Crystal, Symmetry, System, Functional, Remark, Result
Al5 Co1 Ni3 Ru1, Amm2, [010] axis strained uniaxially by +3%, PBE, -, D(E) averaged from about 0.2 eV below to about 0.2 eV above EF 0.475 states/eV per atom; spin polarization near EF -8.21 %; largest local magnetic moment (spin contribution) 0.608 μB; strain-induced change in total energy 8.143 meV per atom; uniaxial stress (tension positive) 7.018 GPa
Mo3 Si8 W1, Immm, ε_biax = +1% in the (010) plane, r2SCAN, -, volume per atom 14 A^3/atom
Co3 Ge2, P-6m2, -, PBE, -, D(E) averaged from about 0.2 eV below to about 0.2 eV above EF 0.846 states/eV per atom; spin polarization near EF -25.87 %; largest local magnetic moment (spin contribution) 0.826 μB
Co2 Cu1, I4/mcm, -, PET-OMat-S (machine-learned potential), without LO-TO splitting, maximum zone-center phonon frequency (no LO-TO splitting) 398 cm-1
Mo1 Se8 W3, P-6m2, ε_biax = -0.5% in the (0001) plane, PBEsol, -, mh* (harmonic average over directions) 0.896 m0
Mo4SSe7, Pm, -1.5% biaxial strain in the (001) plane, rev-vdW-DF2, -, maximum first-shell bond length around selenium 2.537 Å; out-of-plane strain normal to (001) 0.700 %
Al1 In1 N3 Y1, P21, +1.2% shear deformation between [100] and [010], PBEsol, -, strain-induced change in total energy 0.428 meV per atom; shear stress component 0.808 GPa
Hf1 La2 O6 Pb1, R-3, at 3 gigapascals, r2SCAN, -, computed direct band gap 2.798 eV
Ba2HfZrO6, P4/mmm, -, PBE, -, G_VRH 95.28 GPa; E_VRH 236.5 GPa; elastic stiffness coefficient c11 299.4 GPa; elastic stiffness coefficient c12 78.91 GPa; elastic stiffness coefficient c13 78.94 GPa
Cr1 N4 Nb1 W2, P3m1, -, r2SCAN, -, volume per atom 10 A^3/atom
Au6 In1 Sn1, P4/mmm, -, LDA, -, D(E) averaged from about 0.2 eV below to about 0.2 eV above EF 0.335 states/eV per atom
B5 In1 N6, P3m1, -, PBEsol, -, D(E) averaged from about 0.4 eV below to about 0.4 eV above EF 0.126 states/eV per atom
Au5 Co1 Sn6, P-3m1, -, SevenNet-0 (machine-learned potential), -, lowest optical-branch frequency at the BZ center (negative for an imaginary mode) 22.05 cm-1
As4 Ge1 Si1 Sn1, P2, "-1.5% equibiaxial strain in (001), other strain components zero", PBE, -, average nearest-neighbor distance ⟨dNN⟩ 2.462 Å; shortest Ge–neighbor distance in the first coordination shell 2.483 Å; maximum first-shell bond length around germanium 2.512 Å
Cd1 Hg1 Pb1 Se3, P-6, -, PBE, -, volume per atom 28 A^3/atom
C1 Cr1 Nb1, P2/m, -, LDA, -, "⟨dNN⟩ (Cr site, 3-fold coordination) 1.961 Å"